First-principles data

With r2SCAN+rVV10, we obtain for MgAs2 (P21/c) a smallest arsenic–arsenic separation d_min of 2.42 Å and a nearest-neighbour Mg–As distance of 2.57 Å.
With r2SCAN meta-GGA, we obtain for CoNiAl2 (P4/mmm) (remark: metallic, and in good metals electrons carry most of the heat) a bulk/shear modulus ratio of 1.69, a compressional wave velocity of 7.20 km/s, a vt of 4.14 km/s, a Debye-averaged speed of sound of 4.60 km/s, a Debye characteristic temperature of 604 K and a κph,min of 1.7 W/(m·K).
Calculations on PtSO4 (Cc) with r2SCAN+rVV10 yield a nearest-neighbour S–O distance of 1.48 Å and a nearest-neighbour Pt–O distance of 2.00 Å.
Calculations on AlCoFrF6 (Imma) with r2SCAN+U yield a number of 3d electrons per cobalt atom in filled states of 7.1, a mean energy of the filled cobalt 3d states measured from the valence band edge of -2.10 eV, a number of 3p electrons per aluminum atom in filled states of 0.5, a mean energy of the filled aluminum 3p states measured from the valence band edge of -5.89 eV, a number of 2p electrons per fluorine atom in filled states of 5.7 and a mean energy of the filled fluorine 2p states measured from the valence band edge of -4.23 eV.